Computed values

When ordered Nb3Al0.5Ga0.5 [Pm-3, no. 200] is calculated with GGA-PBEsol, the mean atomic volume is 16.9 A^3/atom. We ran LDA on a neutral As vacancy (site 1 of 5) in Ga4Al2As5Sb [P3m1] (36-atom cell, from the pure elements) (remark: doubtful: it includes the strain energy of another functional's geometry) and found that its E_form is 3.63 eV. When a 2D sheet of ordered InTe0.5Se0.5 [P63mc, no. 186] (layer count 2) is calculated with rev-vdW-DF2, the electron effective mass is 0.14 m₀. We ran r²SCAN on the (110) surface of RhNb [P4/mmm, no. 123] (d_slab = 4.0 Å) and found that its mean nearest-neighbour distance is 2.656 Å, its film thickness (nucleus to nucleus) is 1.883 Å and its separation of the closest pair of atoms is 2.656 Å. When a film, in (100) orientation, of ordered RuGe0.5Si0.5 (thickness ≈ 10 Å, Pb substituted for the outermost Ge) is calculated with r²SCAN, the E_vac − EF is 4.11 eV. We ran GGA-PBE on N-melilite La2Si3N4O3 and found that its mean atomic volume is 13.3 A^3/atom. We ran PBE0@PBE on a 2D sheet of ZnSn5O6 [Pmm2, no. 25] (layer count 2) and found that its calculated direct band gap is 2.819 eV. We ran GGA-PBEsol on the (100) surface of marcasite-type copper diselenide (d_slab = 10.0 Å) and found that its γ_surf is 0.55 J/m^2. When neutral antisite S on the Cl sublattice in demicheleite-(Cl) (bismuth sulfochloride) (24-site supercell) is calculated with LDA, the total spin magnetic moment of the cell is 1 Bohr magnetons and the maximum spin magnetic moment on a single atom is 0.361 Bohr magnetons. We ran PET-OMAD-S (machine-learned potential) on Pb substituting for Ga in spinel CdGa2O4 [Fd-3m] (1 in 8) and found that its substitutional energy is 3.30 eV. When Pr at the La position in La2NP [R-3m, no. 166] (1/14 substitution) is calculated with GGA-PBE, the unit cell dimension a is 3.974 Å, the lattice parameter c is 19.83 Å, the avg. dopant–NN distance (6 neighbors) is 2.698 Å and the change in cell volume per atom is -0.831 %. We ran r²SCAN on In at the Al position (site 2 of 3) in Al7CuRu8 [I4/mmm, no. 139] (1/14 substitution) and found that its unit cell dimension a is 8.475 Å, its lattice parameter c is 5.978 Å, its avg. dopant–NN distance (8 neighbors) is 2.659 Å and its change in cell volume per atom is 1.698 %. When a neutral K-on-Mg antisite in K6MgO4 [P63mc] (44-atom cell) is calculated with r²SCAN, the total spin magnetic moment of the cell is 1.001 Bohr magnetons and the maximum spin magnetic moment on a single atom is 0.206 Bohr magnetons. When ordered W0.5Mo0.5SSe [Cm, no. 8] is calculated with PBE+D3(BJ), the harmonic mean of the directional hole effective masses is 0.764 m₀. When orthorhombic zinc silicon nitride is calculated with HSE06@PBE, the calculated direct band gap is 4.943 eV. When a neutral Zr interstitial in ordered Hf0.25Zr0.75O2 [I-42m, no. 121] (24-atom simulation cell, with respect to the elemental phases) is calculated with SevenNet-l3i5+D3(BJ) (machine-learned potential), the E_form is 3.30 eV. When a 2D sheet of ordered GeTe0.5Se0.5 [Pmc21, no. 26] (number of layers: 1) is calculated with PBE0@PBE, the ionization potential (IP) is 4.81 eV. When the (100) surface of In3PAsSb [Imm2, no. 44] (d_slab = 6.5 Å) is calculated with HSE, the electron affinity is 4.26 eV. We ran LDA on Hf substituting for Ti in TiAl3 [C2/m] (1 in 6) (remark: doubtful: it includes the strain energy of another functional's geometry) and found that its substitutional energy is 0.19 eV. We ran PET-MAD-S 1.6 (machine-learned potential) on CdPdHf4 [C2/m, no. 12] and found that its compression modulus is 111 GPa. When the (11-20) surface of Sn2GeSeTe2 [P3m1] (4.3 Å film) is calculated with GGA-PBE, the electron affinity is 3.83 eV. We ran EAM (force field) on W3Ta [R-3m, no. 166] and found that its compression modulus is 280 GPa. We ran rVV10 on F substituting for S (site 3 of 3) in WMo3S3Te5 [P1] (1 in 6) (remark: doubtful: it relaxed to a cell whose proportions differ from the given one's by over 8%) and found that its substitutional energy is -0.27 eV. When the (110) surface of sinoite (disilicon dinitride oxide) (d_slab = 9.4 Å) is calculated with PBE+D3, the electron affinity is 3.01 eV.